First-principles data

elementary step Si2H6* → SiH3SiH2* + H* on Cl-covered Rh(111) with 4.0 preadsorbed Cl atoms per nm², slab cell with a surface area of 1.01 nm²; harmonic transition-state theory on optB88-vdW//rev-vdW-DF2 (remark: the same calculation in rev-vdW-DF2 missed its lab check on clean surfaces' barriers; any barrier to entering the layer is left out; the saddle is mainly another motion than the bond's breaking); log10(reaction probability per collision from the gas) at 300 °C, site blocking by the layer ignored 0.0
reaction Ru(EtCp)(dmpd)* → Ru(EtCp)* + dmpd* on Ru(0001) precovered with 1.3 (EtCp) per nm², 1.59 nm² cell, dmpd: 2,4-dimethylpentadienyl; harmonic transition-state theory on RPBE//rev-vdW-DF2 (remark: only an estimate, as no saddle converged; may be too fast, as any rise to the separated fragments isn't counted); log10(reaction probability per collision from the gas) at 300 °C, site blocking by the layer ignored -34.1
N2H4* → 2 NH2* on O-precovered Mo(110) (8.0 O/nm²), slab cell with a surface area of 1.12 nm²; harmonic transition-state theory on RPBE//rev-vdW-DF2 (remark: any barrier to entering the layer is left out); log10(reaction probability per collision from the gas) at 300 °C, site blocking by the layer ignored -2.6